Cl occupying the oxygen site in a-InGaZnO4, O site originally coordinated by Ga (1.92 Å) and three Zn (1.94, 1.99 and 2.06 Å) by r²SCAN (remark: a learned potential made the glass; not checked against measurements; one site in one model; in a larger cell the conduction band may take its electrons) => (+1/−1) defect level below the bottom of the conduction band -1.32 eV